| Compound | Symmetry | Method | Result |
|---|---|---|---|
| ZnCm2TiO6 | P21/c | DFT-r2SCAN | M_tot 0.00 μB per formula unit |
| Cm3ReN6 | Cmc21 | DFT-r2SCAN | M_tot 19 μB per formula unit; net magnetization 1.48 T; electron spin polarisation at εF 100 % |